First-principles data

According to r2SCAN, an O atom (bonded to 3 Ga; 3.93 Å from the defect) at an O vacancy (charge +2; the missing O was bonded to 1 Ga and 2 Zn; nearest metals Zn at 2.2 Å, Ga at 2.3 Å, Zn at 2.5 Å, Zn at 3.1 Å and Ga at 3.7 Å) in a-InGaZnO4 (low density, 5.53 g/cc) (remark: such values missed their lab check; a learned potential made the glass) has an electric quadrupole coupling constant C_Q of the O-17 nucleus of 4.63 MHz and a quadrupolar asymmetry of 0.55.